Calculated properties

DFT (PBEsol) predicts that tetragonal Ni3H2Se (space group #139) has a density of 7.24 g/cm³, an energy above competing phases of 10 meV/atom and a states at Fermi level of 0.56 per eV per atom.

r2SCAN, from the optical spectrum gives Rh13Al2 (space group P-1) a plasma energy of the free electrons of 3.33 eV.

HSE06, with r2SCAN's spin-orbit correction and a shift set by hand predicts that orthorhombic Y2GaSbO7 (space group #74) (wavelength: 248, thickness: 2000, diameter: 50, bias: 3, gap: HSE06, bands: semilocal, shift: 0.22) (remark: with an input set by hand) has a calculated band gap in the photodiode of 4.57 eV.

DFT (r2SCAN) gives orthorhombic ZnAl4ON4 (space group #36) a lattice thermal conductivity in its best direction at 300 K by the Boltzmann equation in r2SCAN of 57.12 W/(m K).

r2SCAN+rVV10 predicts that LiIn3GaP3TeS (space group Imm2) has a magnetic moment of 0.00 μB/atom.

DFT (r2SCAN) predicts that triclinic Ga2Al3SeI9 (space group #1) has a volume of 45.1 Å³/atom.

DFT (r2SCAN) predicts that orthorhombic MnB4 (manganese boride) (space group #58) has a largest atomic moment of 0.73 μB, a magnetisation of 0.00 T, a size of the spin polarisation at Fermi level of 0.00 % and a lead of parallel spins over the best other order of -15 meV per magnetic atom.

Boltzmann equation in PET-MAD, on a structure that the potential relaxed and DFT didn't predicts that cubic LiCdGa3As4 (lithium cadmium gallium arsenide) (space group #215) (temperature: 300) has a mean lattice thermal conductivity at 300 K by the Boltzmann equation in a learned potential of 11.06 W/(m K), a lattice thermal conductivity in its best direction at 300 K by the Boltzmann equation in a learned potential of 11.06 W/(m K), a lattice thermal conductivity in its worst direction at 300 K by the Boltzmann equation in a learned potential of 11.06 W/(m K), a ratio of the best direction's lattice thermal conductivity to the worst's at 300 K by the Boltzmann equation in a learned potential of 1.00, a mean lattice thermal conductivity with one isotope of each element at 300 K by the Boltzmann equation in a learned potential of 11.26 W/(m K) and a mean width of the phonons, as a share of their frequency, at 300 K by the Boltzmann equation in a learned potential of 0.87 %.

DFT (r2SCAN) predicts that tetragonal CoFe3S4 (cobalt iron sulfide) (space group #111) has a density of 3.85 g/cm³, an energy above competing phases of 37 meV/atom and a cohesive energy of 4.32 eV/atom.

PET-OMat, anharmonic (SCPH), on a structure that the potential relaxed and DFT didn't gives hexagonal AcZn3As3 (actinium zinc arsenide) (space group #194) (temperature: 600) a temperature from which it is stable by SCPH in a learned potential of 970 K and an anharmonicity σ, without zero-point motion, at 600 K by SCPH in a learned potential of 0.41.

DFT (PBEsol) gives rhombohedral K2Cd17 intermetallic (space group #166) a formation energy of -0.05 eV/atom.

HSE06 with independent particles gives orthorhombic LiInTi2O6 (lithium indium titanium oxide) (space group #26) (wavelength: 589) an absorption coefficient at 589 nm on HSE06's bands of 0 per μm, an electronic permittivity by independent particles on HSE06's bands of 4.56 and a Abbe number on HSE06's bands of 24.9.